According to DFT (PBEsol), zinc-blende aluminium phosphide (+3.6% uniaxial deformation along [111]) has a static dielectric constant of 10.7. Experimentally, unstrained AlP (zincblende, F-43m) has a static permittivity of 9.8 (298 K). According to DFT (PBEsol), Al₃As₂Sb (Imm2, No. 44) (remark: doubtful) has a static dielectric constant of 12.4. According to DFT (PBEsol), Mg2Hf2GeO8 (C2) has a static dielectric constant of 15.7. According to DFT (r2SCAN), Zn₄STe₃ (I-42m, No. 121) has a static dielectric constant of 10.4. At the DFT (PBEsol) level, GaZn₂LiS₄ (I-42m, No. 121) shows a static dielectric constant of 8.4. According to DFT (r2SCAN), SnMgNa₂Se₄ (I-4, No. 82) (at 2 GPa) has a static dielectric constant of 8.8. At the DFT (PBEsol) level, MgBaS₂O₈ (R-3, No. 148) ((10-10) in-plane biaxial strain of +2.4%) shows a static dielectric constant of 9.3. According to DFT (r2SCAN), MgCdTe2 (Cm) has a static dielectric constant of 8.8. According to DFT (r2SCAN), GaAlMg₂As₂O₂ (Pc, No. 7) has a static dielectric constant of 11.8. According to DFT (PBEsol), RhLiRbCsBr₆ (P3m1, No. 156) has a static dielectric constant of 8.3. According to DFT (r2SCAN), Cs2HfCl4Br2 (C2/m) (+1% biaxial strain in the (100) plane) has a static dielectric constant of 7.2. According to r2SCAN+D3(BJ)-ATM, GaNaFr₂Cl₅F (I4mm, No. 107) ([110]–[001] shear strain: +5.4%) has a static dielectric constant of 8.6.